DFT results

formula & symmetry & case & method & result \\
\hline
Fe6SnAs & P-6m2 & -3% biaxial strain in the (0001) plane, other dimensions held & PBE & mean NN distance 2.503 Å; shortest Fe–X distance (X in the first shell) 2.428 Å; distance from iron to the furthest atom in its first coordination sphere 2.758 Å \\
Ti₂S₃Se & - & nanosheet, ε = +2% along the shortest lattice translation, zero transverse strain & LDA & mean NN distance 2.385 Å; thickness t measured between outermost atomic centres 3.098 Å; shortest Ti–X distance (X in the first shell) 2.334 Å; distance from titanium to the furthest atom in its first coordination sphere 2.591 Å \\
La-Sn compound La₅Sn₃ & P6₃/mcm, No. 193 & constrained to the La₅Bi₃ lattice & PBE & mean NN distance 3.324 Å; mean distance between the tin site and the 11 closest atoms 3.571 Å \\
Cs4P2S5 & Cm & on the lattice of Cs4V2S5 & PBEsol & mean NN distance 2.625 Å; mean distance between the phosphorus site and the 3 closest atoms 2.142 Å \\